Calculated properties

When the neutral Ge vacancy (next to 6 Pt and 2 Si) in monoclinic Pt7PdGe2Si6 (Pm) (relative to the pure elements, supercell of 32 atoms) is calculated with AM05 (remark: doubtful: it includes the strain energy of another functional's geometry), the ΔEf is 1.25 eV.
We ran HSE06 hybrid DFT on the neutral In vacancy (site 3 of 8) in monoclinic In8PAs6Sb (Cm) (relative to the pure elements, supercell of 32 atoms) (remark: doubtful: it includes the strain energy of another functional's geometry) and found that its ΔEf is 4.31 eV.
We ran r2SCAN+SOC on the neutral Cu vacancy in rhombohedral Pt2NiCuAl2 (R3m) (relative to the pure elements, supercell of 24 atoms) (remark: doubtful: it includes the strain energy of another functional's geometry) and found that its ΔEf is 0.94 eV.
When a neutral Se-on-Te antisite in trigonal Hf3S2SeTe3 (P31m) (relative to the pure elements, supercell of 27 atoms) is calculated with DFT-LDA (remark: doubtful: it includes the strain energy of another functional's geometry), the ΔEf is -0.66 eV.
We ran r2SCAN+rVV10 on a neutral Ba-on-Sr antisite in triclinic BaSr2CrF8 (P-1) (relative to the pure elements, supercell of 36 atoms) and found that its ΔEf is 0.25 eV.
We ran MS-B86bl on a neutral Mg vacancy (site 2 of 3) in SrMg6Al2 (P4/mmm) (72-atom cell, from the pure elements) (remark: doubtful: it includes the strain energy of another functional's geometry) and found that its ΔEf is 0.85 eV.
When a neutral H interstitial in Sc6IrO12 (R-3) (38-atom cell, from the pure elements) is calculated with OFR2 (remark: doubtful: it includes the strain energy of another functional's geometry), the ΔEf is -0.67 eV.
When the neutral Sn vacancy (site 2 of 2) in monoclinic Ba2Sn3S8 (C2/m) (relative to the pure elements, supercell of 26 atoms) is calculated with r2SCAN+rVV10+SOC (remark: doubtful: it includes the strain energy of another functional's geometry), the ΔEf is 2.64 eV.
We ran rVV10 on a neutral native Zr interstitial in trigonal Pt3ZrTeSe7 (P3m1) (relative to the pure elements, supercell of 36 atoms) and found that its ΔEf is -1.31 eV.
We ran r2SCAN meta-GGA on a neutral Mg-on-Si antisite (4-fold site) in tetragonal Ba2MgAu4Si3 (P-4m2) (relative to the pure elements, supercell of 40 atoms) and found that its ΔEf is -0.18 eV.
We ran HSE06 hybrid DFT on the neutral Al vacancy (site 1 of 2) in rhombohedral LaFeAl2O6 (R3) (relative to the pure elements, supercell of 40 atoms) (remark: not the ground state; doubtful: it includes the strain energy of another functional's geometry) and found that its ΔEf is 11.94 eV.
We ran DFT-LDA on a neutral N vacancy in MoN (P63/mmc) (32-atom cell, N-rich) (remark: doubtful: it includes the strain energy of another functional's geometry) and found that its ΔEf is 2.38 eV.